- a single Co adatom at an A step (with a square microfacet) of Zn(0001): r²SCAN+rVV10 (remark: this method missed its lab check on barriers; the adatom is metastable, as it's lower once it enters or rearranges the surface) hopping barrier along the step's foot 0.198 eV
- Hf adatom at a close-packed Au(100) step: r²SCAN+rVV10 (remark: this method missed its lab check on barriers; the adatom is metastable, as it's lower once it enters or rearranges the surface) hopping barrier along the step's foot 0.306 eV
- single Mo atom adsorbed at an A-type, square-microfaceted step of Zr(0001): RPBE (remark: the same calculation in r2SCAN+rVV10 missed its lab check on barriers; the slab's magnetism may be an artefact) hopping barrier along the step's foot 0.861 eV, barrier for descending the step by exchange, from its upper edge 0.082 eV
- a single Ni adatom at an A step (with a square microfacet) of Hf(0001): r²SCAN+rVV10 (remark: this method missed its lab check on barriers; the slab's magnetism may be an artefact) hopping barrier along the step's foot 0.706 eV, barrier for descending the step by a hop, from its upper edge 1.351 eV, barrier for descending the step by exchange, from its upper edge 0.791 eV